DFT-PBEsol run on Mg diffusion in the Σ9 symmetric tilt grain boundary of fcc Al with (221) boundary plane and [1-10] tilt axis (remark: the same calculation in r2SCAN missed its lab check; may depend on the cell's width) finished: activation energy including any defect formation (along [1-10]) = 0.70 eV, activation energy in the easiest direction minus the bulk's = -0.63 eV, activation energy in the easiest direction minus the bulk's, plus the segregation energy = -0.77 eV
optB88-vdW//rev-vdW-DF2 run on Ti(CH3)2/Ti5Si3(0001) with mixed Si/Ti termination (remark: the same calculation in rev-vdW-DF2 missed its lab check; the program warned about an electronic state) finished: formation energy (against Ti(s), CH4(g) and H2(g)) = -0.35 eV
r2SCAN on HSE06 geometries run on sapphire (aluminum oxide), Bi substitutional on Al, charge +1, spin 1/2, about C3 symmetry, nucleus: Al with 6 O at 1.82 to 2.00 Å, 3.43 Å from the atom with the most spin, mean of 3 alike (remark: the isotropic part lacks core polarization) finished: isotropic ²⁷Al hyperfine coupling a = -4.02 MHz, axial ²⁷Al hyperfine coupling b (A∥ = a + 2b) = 0.43 MHz
ωB97M-V/C-PCM//B3LYP-D4 run on the aqueous cleavage of the Si-O bond of Si(CH2OH)(OH)2-OSiH3 (a cluster model of a low-k film or a silane's monolayer) by HF2⁻, 3 further explicit waters, etchant at 1 mol/L, associative path (remark: this method missed its lab check) finished: Gibbs energy barrier at 25 °C (largest rise from the reactants or any minimum reached first) = 40.0 kJ/mol, log10 of the Eyring rate per bond in s⁻¹ (25 °C, 1 mol/L of etchant) = 5.8
PBEsol ΔSCF on r2SCAN+rVV10 geometries run on Ir(111), with a quarter layer of O in fcc hollows (2×2), N atom (bonded to 2 C and Si; one of 2 alike) of intact adsorbed SiH2(NMe2)2, coverage 0.98 per nm² (remark: its lab check passed, but had no case like this; at best metastable, as a reacted form is lower) finished: core-level N 1s binding energy (from the Fermi level, calibrated to one measured line) = 398.59 eV
transition-state theory on HSE06-D3(BJ)//r2SCAN+rVV10 run on hydroxylated hexagonal La2O3(0001), with 10.0 OH per nm², reaction O-ZrCl3* + H2O → O-ZrCl2(OH)* + HCl (co-reactant's ligand exchange; following O-H* + ZrCl4 → O-ZrCl3* + HCl; the grafted Zr is bonded to one O and two OH of the surface), 1.20 nm² cell (remark: r2SCAN+rVV10 missed its lab check on barriers; the barrier may be largely the molecule's release from another site; the products lie above the transition state) finished: log10 of the rate of crossing the barrier in s⁻¹ (from the gas at 1 Torr, per free site, 200 °C) = 1.3, log10 of the rate of crossing the barrier in s⁻¹ (from the gas at 1 Torr, per free site, 300 °C) = 1.7, log10 of the rate of crossing the barrier in s⁻¹ (from the gas at 1 Torr, per free site, 400 °C) = 1.9, log10 of the rate constant of crossing the barrier in s⁻¹ (from the adsorbed state, 100 °C) = -0.3, log10 of the rate constant of crossing the barrier in s⁻¹ (from the adsorbed state, 200 °C) = 2.8, log10 of the rate constant of crossing the barrier in s⁻¹ (from the adsorbed state, 300 °C) = 4.7
PBEsol on HSE06 geometries run on monoclinic HfO2(001)/amorphous SiO2 stack, O vacancy (charge -1; spin moment 1 μB; 2.5 Å into the monoclinic HfO2 from the interface; nearest its centre are Hf at 1.9 Å, Hf at 2.1 Å and Hf at 2.2 Å) in a stack (remark: atoms' shifts narrowly missed their lab check; one small model of the interface) finished: initial-state O 1s binding-energy shift caused by the defect (one atom 2.6 Å from the defect's centre, the higher in value of 2 sorts there) = -0.07 eV, initial-state O 1s binding-energy shift caused by the defect (one atom 2.7 Å from the defect's centre) = -0.29 eV, initial-state O 1s binding-energy shift caused by the defect (one atom 2.8 Å from the defect's centre) = -0.32 eV, initial-state O 1s binding-energy shift caused by the defect (one atom 3.0 Å from the defect's centre) = -0.23 eV, initial-state O 1s binding-energy shift caused by the defect (one atom 3.1 Å from the defect's centre) = -0.25 eV, initial-state O 1s binding-energy shift caused by the defect (one atom 3.4 Å from the defect's centre) = -0.31 eV
a mean-field microkinetic model on RPBE//rev-vdW-DF2 (worse than guessing on published processes) run on Ru-on-Ru(10-15) thermal ALD (Ru(EtCp)(dmpd) → H2), doses: 10 Pa for 2 s then 100 Pa for 10 s, with 5 s purges, dmpd: 2,4-dimethylpentadienyl (remark: this model missed its lab check; every site acts as a step edge in the model; the precursor already loosens a ligand as it lands; the model has no sink for the precursor's carbon, so any that stays limits growth; no growth of Ru, with solid C favoured; that may be false, as this functional puts deposition too far uphill; not yet steady) finished: net Ru growth per cycle (200 °C) = 0.017 atoms/nm²
r2SCAN on HSE06 geometries run on α-quartz SiO2 in P3221, Hg on Si's site, charge +1, spin 3/2, about C1 symmetry, nucleus: O with 1 Si at 1.62 Å and 1 Hg at 1.93 Å, 2.97 Å from the atom with the most spin (remark: a lower, rearranged state exists; the ground state is unsure; in a test radical the isotropic part was over 25% off the all-electron value) finished: isotropic ¹⁷O hyperfine coupling a = -8.83 MHz, axial ¹⁷O hyperfine coupling b (A∥ = a + 2b) = -10.0 MHz
HISS run on oxygen vacancy with incorporated hydrogen near the interface between amorphous HfO2 and the amorphous Al2O3 beneath it, in the amorphous Al2O3, 1.9 Å away from interface 1 (remark: one site in one model; the passivant doesn't stay bonded at the defect; the same calculation in HSE06 missed its lab check) finished: transition level above valence band of amorphous HfO2 (+3/+1) = 3.51 eV
LAK on r2SCAN geometries run on In-Ga-O in the amorphous phase (In:Ga at. ratio 1:2), O atom (neighbours Ga at 1.88 Å (which has 5 O), Ga at 2.01 Å (6 O), In at 2.17 Å (6 O), In at 2.34 Å (6 O); 2.69 Å from the defect) at an O vacancy (charge +2; the missing O was bonded to 1 In and 2 Ga; nearest metals Ga at 2.1 Å, In at 2.1 Å, Ga at 2.2 Å, Ga at 2.6 Å and Ga at 3.4 Å) (remark: such values missed their lab check; a learned potential made the glass) finished: quadrupole coupling C_Q of ¹⁷O = 0.58 MHz, field-gradient asymmetry η = 0.38
r2SCAN ΔSCF on r2SCAN+rVV10 geometries run on symmetrically dimerized bare diamond(100)(2×1) surface, Cl atom (bonded to C of the surface) of reacted SiCl4 (split into Cl3Si (on C) and Cl (on C)), at a coverage of 0.99/nm² (remark: not checked against measurements; other products may be lower) finished: core-level Cl 2p3/2 binding-energy shift (relative to Cl bonded to Si in gaseous SiCl4) = -1.67 eV, initial-state part of the Cl 2p3/2 shift (relative to Cl bonded to Si in gaseous SiCl4) = 0.14 eV, final-state (screening) part of the Cl 2p3/2 shift (relative to Cl bonded to Si in gaseous SiCl4) = -1.81 eV
r2SCAN on HSE06 geometries run on aluminium nitride, Be substitutional on Al paired with a Zn substitutional on Al (BeAl–ZnAl), charge +1, spin 3/2, about Cs symmetry, nucleus: Al with 4 N at 1.87 to 1.89 Å, 1.89 Å from the atom with the most spin (remark: a lower, rearranged state exists; a state with opposed spins is lower; the ground state is unsure; the isotropic part lacks core polarization) finished: isotropic ²⁷Al hyperfine coupling a = -7.93 MHz, axial ²⁷Al hyperfine coupling b (A∥ = a + 2b) = 0.21 MHz
transition-state theory on r2SCAN+rVV10 run on H-terminated Ge(001)-(2×1) except at the reaction site, reaction H2O(g) → OH* + H* (dissociative adsorption; OH goes to the Sn atom and H to the Ge atom) at the two atoms of one dimer (bare Ge and bare Sn), surface cell area 2.56 nm² (remark: this method missed its lab check on barriers) finished: log10 of the rate of crossing the barrier in s⁻¹ (from the gas at 1 Torr, per free site, 300 °C) = 0.0, log10 of the rate of crossing the barrier in s⁻¹ (from the gas at 1 Torr, per free site, 400 °C) = 0.4, log10 of the rate of crossing the barrier in s⁻¹ (from the gas at 1 Torr, per free site, 500 °C) = 0.7, log10 of the rate constant of crossing the barrier in s⁻¹ (from the adsorbed state, 300 °C) = 5.1, log10 of the rate constant of crossing the barrier in s⁻¹ (from the adsorbed state, 400 °C) = 6.1, log10 of the rate constant of crossing the barrier in s⁻¹ (from the adsorbed state, 500 °C) = 6.8
optB88-vdW//rev-vdW-DF2 run on SiH2I2 adsorbed on the PF3-precovered Si-terminated CoSi2(111) surface (1.8 PF3/nm²), 1.12 nm² surface supercell (remark: the same calculation in rev-vdW-DF2 missed its lab check on clean surfaces) finished: adsorption energy (negative if bound) = -0.80 eV, change in adsorption energy from the clean surface (positive if weaker) = -0.17 eV
DFT (r2SCAN) run on In-Zn-O in the amorphous phase (In:Zn at. ratio 1:5), Zn atom (with a share of the trapped electrons; neighbours O at 1.96, 1.96 and 2.13 Å; nearest metal In at 2.61 Å; 4.0 Å from the defect) at interstitial H (charge -1; as a hydroxyl; nearest metals Zn at 2.3 Å, Zn at 2.3 Å, Zn at 2.5 Å, Zn at 2.5 Å and In at 2.6 Å) (remark: a learned potential made the glass; it may ionize in a larger cell; metals trap two of the electrons, and in HSE06 such forms are almost never as stable as charge +1) finished: gain of s electrons in the atom's sphere (relative to the same atom without the defect) = 0.07
r2SCAN+rVV10//rev-vdW-DF2 run on the reaction Rh(MeCp)(chd)(g) + 12 HCOOH(g) → Rh(s) + 24 CO(g) + 39/2 H2(g), chd: 1,3-cyclohexadiene (remark: this method missed its lab check, putting depositions too far uphill) finished: electronic reaction energy = 31.97 eV, reaction free energy with each gas at 1 bar (200 °C) = 6.61 eV, reaction free energy with each gas at 1 bar (300 °C) = 2.38 eV, reaction free energy with each gas at 1 bar (400 °C) = -1.88 eV
r2SCAN+rVV10//rev-vdW-DF2 run on the reaction (CH3)3CNH2* → CH3C(CH2)(CH3)NH2* + H* on Mo(110) precovered with 3.6 N(CH3)2 per nm², 1.12 nm² cell (remark: the same calculation in rev-vdW-DF2 missed its lab check on clean surfaces' barriers; the layer rearranges into a higher form than its reference, and a lower one may exist) finished: activation barrier from the adsorbed reactant = 0.81 eV, energy of the transition state relative to the gas-phase reactant = 0.51 eV, energy of the transition state less that on the clean surface, both relative to the gas = 1.34 eV
rev-vdW-DF2 run on reaction Ta(NH2)Cp2* → TaCp2(NH)* + H* on N-terminated ε-TaN(10-11) (remark: this method missed its lab check) finished: activation barrier from the adsorbed reactant = 1.17 eV
PBEsol + harmonic transition-state theory on rescaled r2SCAN geometries and vibrations run on tantalum heminitride in P-31m, Br diffusing interstitially, along the fastest axis, parallel to the (001) plane, HBr and H2 partial pressures of 1 bar each, dilute-solution approximation, compound formation neglected (remark: not checked against measurements; the lowest interstitial has a host atom off its site, which may take a high barrier to reach; in the undisturbed crystal it would dissolve less, bind to vacancies more strongly and perhaps move faster; the small cell strains the interstitial, raising its energy; the small cell strains the saddle, raising its energy; reaching this path from the most stable site may cost more) finished: log10 of the permeability in atoms/(m s) (100 °C) = -97.4, log10 of the permeability in atoms/(m s) (400 °C) = -46.9, log10 of the permeability in atoms/(m s) (800 °C) = -23.4
RPBE//rev-vdW-DF2 run on decomposition of W(CH3)6* to W(CH3)5* + CH3* on t-WSi2(112) with Si termination and a precoverage of 4.8 I/nm², 1.24 nm² surface supercell (remark: the barrier may be too high, as the path starts above the reactants' lowest state; the surface itself rearranges; the layer rearranges into a higher form than its reference, and a lower one may exist; the path may rise further; only an estimate, as no saddle converged) finished: energy of the transition state relative to the gas-phase reactant = 2.20 eV
DFT (r2SCAN) run on magnesia, N substitutional on O paired with H at an interstitial site (N_O–H_i), charge +1, Cs but nearly C3v symmetry, atom: the defect's H, with 1 N and 3 Mg as neighbours finished: on-site force constant (stiffest axis, with all other atoms held) = 37.9 eV/Å², on-site force constant (middle axis, with all other atoms held) = 4.86 eV/Å², on-site force constant (softest axis, with all other atoms held) = 3.32 eV/Å², harmonic zero-point energy with H less that with D = 93 meV
ωB97M-V/SMD//B3LYP-D4 run on the aqueous oxidation of the Zn-Se bond of Zn(OH)(H2O)2-SeH (a cluster model of ZnSe) by Br2, 3 further explicit waters, etchant at 1 mol/L, multistep oxidation (remark: this method missed its lab check; the metal has fewer neighbors than in many solids, so may react far more easily than its film; the metal may hold too few waters; ωB97M-V's barriers on metals are below measured ones) finished: Gibbs energy barrier at 25 °C (largest rise from the reactants or any minimum reached first) = 11.3 kJ/mol, log10 of the Eyring rate per bond in s⁻¹ (25 °C, 1 mol/L of etchant) = 10.8
HSE06 (partly with r2SCAN force constants) + T-matrix and Boltzmann transport run on rutile stannic oxide in P42/mnm, Cu substitutional on Sn (CuSn), charge state -1, 2 unpaired electrons, free-carrier scattering neglected, defect concentration 1 × 10²⁰ cm⁻³, directionally averaged (remark: the same calculation in r2SCAN missed its lab check on dopants that give free carriers; the defect's scattering is probably a little low; leaves out scattering by the defect's spin or reorientation) finished: lattice thermal conductivity at 300 K (free paths limited by boundaries to 20 nm) = 11.3 W/(m K), lattice thermal conductivity at 300 K (free paths limited by boundaries to 100 nm) = 20.9 W/(m K), lattice thermal conductivity at 300 K (free paths limited by boundaries to 1000 nm) = 32.8 W/(m K)